compound  symmetry  case  functional  remark  result
NbCo5Al4  P4/mmm  Ni substituting for Co (site 2 of 3), 1 in 20  r2SCAN  -  cell parameter a 2.791 Å; lattice constant c 15.12 Å; ⟨d⟩ from the doped site to its 13 NNs 2.665 Å; ΔV_atom/V_atom 0.099 %
(0001) trigonal Mg₂Sc₃Pd₄ surface  P-3m1  8.7 Å film  BEEF-vdW  -  calculated band gap Eg 0.00 eV
triclinic In₃Al₃P₄Sb₂  P1  -  HSE06  -  calculated largest gap near EF 0.730 eV; calculated electronic gap between occupied and empty levels 0.730 eV
CdSn3O4  P21/m  neutral Cd-on-Sn antisite (site 2 of 3), 32-atom cell, from the pure elements  LDA  doubtful: it includes the strain energy of another functional's geometry  E_form 1.72 eV